| Crystal | Space group | Method | Absolute value of the nuclear quadrupole coupling constant of iridium [MHz] | Ir NQR frequency ν_NQR (highest line) [MHz] |
|---|---|---|---|---|
| LaIr2Al3 | Cmcm | r²SCAN | 523 | 263 |